DFT results

When Ni2PtY6 [Immm] is calculated with r²SCAN, the interband contribution to ε2 at 0.5 eV is 73, the interband contribution to ε2 at 0.75 eV is 43, the interband contribution to ε2 at 1 eV is 29, the interband contribution to ε2 at 1.25 eV is 26, the interband contribution to ε2 at 1.5 eV is 27 and the interband contribution to ε2 at 2 eV is 21.
We ran r²SCAN on TiIrCuZn [F-43m] and found that its interband contribution to ε2 at 0.5 eV is 49, its interband contribution to ε2 at 0.75 eV is 31, its interband contribution to ε2 at 1 eV is 27, its interband contribution to ε2 at 1.25 eV is 10, its interband contribution to ε2 at 1.5 eV is 17 and its interband contribution to ε2 at 2 eV is 24.
We ran r²SCAN on RbK2(CO3)2 [R-3m] and found that its interband contribution to ε2 at 0.5 eV is 0.00, its interband contribution to ε2 at 0.75 eV is 0.00, its interband contribution to ε2 at 1 eV is 0.00, its interband contribution to ε2 at 1.25 eV is 0.04, its interband contribution to ε2 at 1.5 eV is 0.48 and its interband contribution to ε2 at 2 eV is 0.57.
When La3N3Pd2Si2 [I4/mmm] is calculated with r²SCAN, the interband contribution to ε2 at 0.5 eV is 18, the interband contribution to ε2 at 0.75 eV is 6.7, the interband contribution to ε2 at 1 eV is 7.2, the interband contribution to ε2 at 1.25 eV is 6.9, the interband contribution to ε2 at 1.5 eV is 9.6 and the interband contribution to ε2 at 2 eV is 5.2.
When La4ON3 [Pm-3m] is calculated with r²SCAN, the interband contribution to ε2 at 3 eV is 3.0 and the interband contribution to ε2 at 5 eV is 4.8.
We ran r²SCAN on AlBaGe [P6_3/mmc] and found that its interband contribution to ε2 at 0.5 eV is 1.3, its interband contribution to ε2 at 0.75 eV is 1.8, its interband contribution to ε2 at 1 eV is 15, its interband contribution to ε2 at 1.25 eV is 9.0, its interband contribution to ε2 at 1.5 eV is 5.9 and its interband contribution to ε2 at 2 eV is 14.
We ran r²SCAN on AlCu3Pt4 [I4/mmm] and found that its interband contribution to ε2 at 3 eV is 13 and its interband contribution to ε2 at 5 eV is 5.5.
We ran r²SCAN on C2PdZr4 [Cmcm] and found that its interband contribution to ε2 at 3 eV is 12 and its interband contribution to ε2 at 5 eV is 10.